We ran r2SCAN meta-GGA on MnFe3Al4 (I4/mmm) and found that its density is 5.35 g/cm³, its energy above competing phases is 72 meV/atom, its cohesive energy is 4.15 eV/atom and its states at Fermi level is 0.45 per eV per atom.
We ran HSE06 hybrid DFT on Zn5Te4Se (P3m1) and found that its calculated least direct gap is 1.50 eV.
We ran r2SCAN meta-GGA on LuFe10Si2 (Immm) and found that its net moment is 1.8 μB/atom.
When AuSn5Se4 (I4/mmm) is calculated with r²SCAN+rVV10, the shear modulus is 25 GPa and the Young's modulus is 66 GPa.
We ran r2SCAN meta-GGA on the (102) surface of Sc4NiGe8 (Pmm2) (no spin) and found that its surface energy is 1.1 J/m2.
We ran r2SCAN meta-GGA on Ga2AlAsSe3 (Cm) and found that its electronic permittivity by r2SCAN is 7.26.
We ran RPBE on Mg3Al2 (P4132) and found that its adsorption energy of H by RPBE is -0.27 eV.
We ran derived from HSE06, and from the study of self-trapping (r²SCAN, with the carrier's self-interaction removed), with any spin-orbit correction on MgNb2O6 (Pbcn) and found that its calculated band gap, with any spin-orbit shift, less the depth of the self-trapped electron's level is 3.61 eV.
When TmMn4Al8 (I4/mmm) is calculated with r2SCAN meta-GGA (remark: 4f moments left out), the largest atomic moment is 2.69 μB, the magnetisation is 0.00 T, the size of the spin polarisation at Fermi level is 0.00 % and the lead of parallel spins over the best other order is -28 meV per magnetic atom.
When NdVGe3 (P63/mmc) is calculated with r2SCAN meta-GGA, the energy of formation is -0.6 eV/atom.
When LaBN2 (P-1) is calculated with HSE06 hybrid DFT, the calculated band gap is 3.2 eV.
We ran r2SCAN meta-GGA on the (01-14) surface of Ti3Mn2Rh (P-3m1) and found that its surface energy is 2.3 J/m2.
When TaGe(201) (P213) is calculated with r2SCAN meta-GGA, the work function is 4.3 eV.
When the (001) surface of BaSrGdBiO6 (P-1) is calculated with r²SCAN+rVV10, the surface energy is 1.2 J/m2.
We ran r2SCAN meta-GGA on the (10-10) surface of Sc4AsTe3 (P63/mmc) and found that its adsorption energy of whole NH3 in r2SCAN is -1.16 eV.
We ran HSE06 hybrid DFT on BiGaO3 (Pcca) and found that its complexity factor of the electrons in HSE06 is 1, its electron mass in HSE06, in the lightest direction is 0.37 mₑ, its electron mass in HSE06, in the heaviest direction is 0.44 mₑ, its least vertical distance from the electrons' band to the next, near its edge, in HSE06 is 1.45 eV, its assured complexity factor of the electrons in HSE06 is 1 and its assured density-of-states mass of the electrons in HSE06 is 0.39 mₑ.